When a N_O-H_i pair in cuprite red copper oxide (charge state 0) is calculated with r2SCAN (remark: such values missed their lab check, which had only other elements), the initial-state Cu 2p binding-energy shift from the perfect crystal (one atom 3.6 Å from the defect's centre) is -0.05 eV, the initial-state Cu 2p binding-energy shift from the perfect crystal (one atom 3.7 Å from the defect's centre) is -0.04 eV and the initial-state Cu 2p binding-energy shift from the perfect crystal (mean over 2 atoms 4.0 Å from the defect's centre) is 0.08 eV.
When an O atom (bonded to 2 In and 1 Ga; 2.68 Å from the defect) at interstitial H (charge -1; as a hydroxyl; nearest metals Zn at 2.5 Å, Ga at 2.9 Å, In at 2.9 Å, Ga at 2.9 Å and In at 3.0 Å) in amorphous In-Ga-Zn-O (In:Ga:Zn = 3:1:2) is calculated with HSE06 on r2SCAN geometries (remark: such values missed their lab check; a learned potential made the glass; it may ionize in a larger cell; metals trap two of the electrons, and in HSE06 such forms are almost never as stable as charge +1), the quadrupole coupling C_Q of ¹⁷O is 4.74 MHz.